rev-vdW-DF2 run on GeSb2Te4, 2D sheet finished: calculated band gap = 0.39 eV
DFT (PBE) run on TiWRu2 [P4/mmm], -4.5% equibiaxial strain in (001) finished: density of states within about 0.2 eV of the Fermi level = 0.687 states/eV per atom, mean Fermi velocity = 5.130 10⁵ m/s, energy relative to the unstrained cell = 66.31 meV/atom, mean in-plane stress, positive in tension = -15.57 GPa
r2SCAN meta-GGA run on InGa3Al2N6 [Pm], -1% [010] uniaxial strain finished: longest distance from Al to its first shell of neighbours = 1.928 Å, mean transverse strain = 0.247 %
MACE-MPA-0 (machine-learned potential) run on Li2TaNbO6 [R-3], +3.6% equibiaxial strain in (0001) finished: volume = 11.5 Å³ per atom
PBE+D3(BJ) run on BiSbSeTe2 [Pm] finished: energy of formation = -0.22 eV per atom
PET-OMat-S (machine-learned potential) run on Mn4GeS8 [F-43m] finished: shear modulus (Hill average) = 37.28 GPa, Young's modulus (Hill average) = 100.2 GPa, elastic constant C11 = 158.0 GPa, elastic constant C12 = 77.96 GPa, elastic constant C13 = 84.80 GPa, elastic constant C33 = 149.9 GPa
DFT (PBE) run on InSb-I (remark: doubtful) finished: Vickers hardness (empirical estimate) = 2.745 GPa, longitudinal speed of sound in a polycrystal = 3.365 km/s, transverse speed of sound in a polycrystal = 1.839 km/s, elastic Debye temperature = 184.0 K [experimental value: microindentation hardness = 220 kgf/mm², longitudinal speed of sound = 3.8 km/s, transverse speed of sound = 1.91 km/s (293 K), Debye temperature = 200 K (zincblende, 0 K)]
PET-OMAD-S (machine-learned potential) run on LiYAuP2 [Pmmm] finished: volume = 16.6 Å³ per atom